Calculations on an O atom (in O3; bonded to 2 O) of reacted O3 (turned into CH3O3 (with CH3 from the slab, on Si)) on α-cristobalite SiO2(101) with 4.9 Si-CH3 per nm² (coverage 0.61 per nm²) with r2SCAN ΔSCF on r2SCAN+rVV10 geometries (remark: its lab check passed, but had no case like this; other products may be lower) yield an O 1s initial-state shift vs. the substrate line of 3.64 eV.
With r2SCAN ΔSCF on r2SCAN+rVV10 geometries, we obtain for an O atom (in C2H6AlO3; bonded to C and O; accepting an H bond from O) of the adsorbed product of the step O-AlMe2* + O3 → O-AlMe(OOOMe)* (earlier: AlMe3 monomer binds at O-H and loses Me as CH4) on surface-hydroxylated (0001) α-Al2O3 (areal density of bridging OH = 15.3 nm⁻²) (coverage 0.73 per nm²) (remark: not checked against measurements; the product may have lower forms) an initial-state term of ΔE_B(O 1s) relative to O bonded to O in gaseous O3 of -2.27 eV.